Computed values

compound & system & functional & remark & solution energy (taking up wurtzite BeO and giving off monoclinic HfO2) [eV per Be] \\
\hline
freestanding HfO₂ membrane with (1̄11) faces and 6 cation layers, derived from the monoclinic P21/c polymorph & bare, doped with 1 Be for Hf and 1 O vacancy per 44 Å² cell, dopants in the outermost cation layer & one-shot HSE06 on r2SCAN+rVV10 orbitals and geometries & not checked against measurements & 1.027 \\